r2SCAN molecular dynamics gives one impact of a neutral 25 eV Ne atom on clean monoclinic HfO2(-111) surface (incidence along the surface normal, impact parameter 0.80 Å with respect to O at 1.2 Å depth and 1.59 Å with respect to Hf at 1.2 Å depth, surface temperature 0 K, depth counted downward from the top host atom) (remark: one trajectory, not a mean) an E_kin of the slab at 0.8 fs of 0.00 eV, an E_kin of the slab at 5 fs of 0.00 eV, an E_kin of the slab at 9.2 fs of 0.00 eV, an E_kin of the slab at 13.5 fs of 0.04 eV, an E_kin of the slab at 18.3 fs of 2.32 eV and an E_kin of the slab at 19.4 fs of 4.26 eV.
r2SCAN molecular dynamics predicts that one impact of a neutral 50 eV Ar atom on amorphous SiO2 with free OH at a surface density of 1.4 groups/nm² (30° off-normal incidence, trajectory 1.65 Å from O 0.6 Å beneath the top and 1.90 Å from Si 1.2 Å beneath the top, 0 K substrate, depths referenced to the uppermost host atom, positive downward, negative above it) (remark: one trajectory, not a mean; a learned potential made the glass) has an E_kin of the slab at 348.5 fs of 12.24 eV and an E_kin of the slab at 389 fs of 9.71 eV.
r2SCAN molecular dynamics predicts that one impact of a neutral 50 eV Ar atom on F-Si(100)(2×1) with one Si-F bond on each dimer atom (vertical incidence, aimed 0.1 Å from the highest Si, line passing 0.59 Å from an F at z = +1.5 Å and 0.10 Å from an Si at z = 0 (z up from the top), slab 0 K, depth below the host's top atom, negative above) (remark: one trajectory, not a mean) has an E_kin of the slab at 25.8 fs of 30.11 eV, an E_kin of the slab at 34.4 fs of 31.86 eV, an E_kin of the slab at 73.3 fs of 30.44 eV, an E_kin of the slab at 114.2 fs of 14.24 eV, an E_kin of the slab at 149.9 fs of 11.16 eV and an E_kin of the slab at 203.9 fs of 14.07 eV.
r2SCAN molecular dynamics predicts that one impact of a neutral 75 eV Ar atom on pristine tungsten (110) surface (incidence: normal, aim offset: 0.1 Å from center of widest top-layer gap, impact parameters: 1.57 Å (W, top) and 1.73 Å (W, top), slab: 0 K, depth origin: highest host atom (negative = above)) (remark: one trajectory, not a mean) has an E_kin of the slab at 319.7 fs of 22.12 eV, an E_kin of the slab at 362.1 fs of 18.76 eV and an E_kin of the slab at 698.9 fs of 16.07 eV.
r2SCAN molecular dynamics predicts that one impact of a neutral 50 eV Ar atom on rearranged form of amorphous Al2O3 with F (incident along the normal, aimed at a point 0.1 Å from the highest atom, which is F, on a line that passes 0.07 Å from F 1.3 Å above the top and 0.98 Å from Al at the top, slab at 0 K, depths below the host's highest atom, negative above it) (remark: one trajectory, not a mean; a learned potential made the glass) has an E_kin of the slab at 0.8 fs of 0.00 eV, an E_kin of the slab at 5 fs of 0.00 eV, an E_kin of the slab at 9.2 fs of 0.05 eV, an E_kin of the slab at 14.3 fs of 4.05 eV, an E_kin of the slab at 16.2 fs of 9.73 eV and an E_kin of the slab at 22.5 fs of 37.17 eV.
r2SCAN molecular dynamics predicts that one impact of a neutral 50 eV Ar atom on pristine ruthenium (0001) surface (target at 0 K, bombarded at normal incidence, line of incidence 1.49 and 1.54 Å from two Ru atoms in the top surface plane, depth zero at the highest host atom, negative on the vacuum side) (remark: one trajectory, not a mean) has an E_kin of the slab at 0.8 fs of 0.00 eV, an E_kin of the slab at 5 fs of 0.00 eV, an E_kin of the slab at 9.2 fs of 0.00 eV, an E_kin of the slab at 13.4 fs of 0.01 eV, an E_kin of the slab at 17.8 fs of 0.08 eV and an E_kin of the slab at 22.7 fs of 1.37 eV.
r2SCAN molecular dynamics gives one impact of a neutral 15 eV Ar atom on bare Ge(100), with buckled dimers (p(2×2)) (incident along the normal, aimed at a point 0.1 Å from the middle of the widest gap between the top atoms, on a line that passes 1.88 Å from Ge 1.6 Å below the top and 0.26 Å from Ge 3.0 Å below the top, slab at 0 K, depths below the host's highest atom, negative above it) (remark: one trajectory, not a mean) an E_kin of the slab at 1.3 fs of 0.00 eV, an E_kin of the slab at 8.9 fs of 0.00 eV, an E_kin of the slab at 16.6 fs of 0.00 eV, an E_kin of the slab at 24.3 fs of 0.01 eV, an E_kin of the slab at 32.4 fs of 0.06 eV and an E_kin of the slab at 41.9 fs of 0.65 eV.
r2SCAN molecular dynamics predicts that one impact of a neutral 25 eV Kr atom on Mo(110)-(2×1)-O, 0.5 ML O in threefold hollow sites (incident along the normal, on a line that passes 0.97 Å from Mo 0.1 Å below the top and 1.70 Å from Mo at the top, slab at 0 K, depths below the host's highest atom, negative above it) (remark: one trajectory, not a mean) has an E_kin of the slab at 54.9 fs of 13.02 eV, an E_kin of the slab at 87.9 fs of 9.56 eV, an E_kin of the slab at 114.9 fs of 6.20 eV, an E_kin of the slab at 141.9 fs of 4.76 eV, an E_kin of the slab at 189.9 fs of 9.78 eV and an E_kin of the slab at 213.9 fs of 11.91 eV.
r2SCAN molecular dynamics predicts that one impact of a neutral 25 eV Ar atom on Si3N4(0001) (β phase, OH coverage: 6.0 nm⁻², NH coverage: 6.0 nm⁻²) (perpendicular incidence, path missing H (1.1 Å above the top) by 1.51 Å and H (0.5 Å above the top) by 0.44 Å, slab temperature 0 K, depth origin at the host's highest atom, increasing downward) (remark: one trajectory, not a mean) has an E_kin of the slab at 217.4 fs of 5.76 eV and an E_kin of the slab at 258.2 fs of 4.53 eV.
r2SCAN molecular dynamics predicts that one impact of a neutral 35 eV Ar atom on GaN(0001) partially Cl-terminated, 3 Cl to every 4 top-layer Ga (normal incidence, impact parameters 1.42 Å to Cl (1.8 Å above the surface) and 0.16 Å to Ga (0.1 Å below), slab at 0 K, depth measured from the topmost host atom, positive inward) (remark: the total energy wasn't well conserved; one trajectory, not a mean) has an E_kin of the slab at 1 fs of 0.00 eV, an E_kin of the slab at 6 fs of 0.00 eV, an E_kin of the slab at 11 fs of 0.01 eV, an E_kin of the slab at 16.2 fs of 0.20 eV, an E_kin of the slab at 21.7 fs of 2.07 eV and an E_kin of the slab at 28 fs of 6.69 eV.